First-principles data

Al adatom on a free-standing 1T-ZrS2 monolayer with a nearest-neighbour S divacancy across the layer, one vacancy in the top and one in the bottom face, where it lands by r2SCAN+rVV10 (remark: this method missed its lab check) => distance from the sheet's mid-plane 1.70 Å
one Re atom on free-standing pristine monolayer h-BN, where it lands by r2SCAN+rVV10 (remark: this method missed its lab check) => distance from the sheet's mid-plane 3.17 Å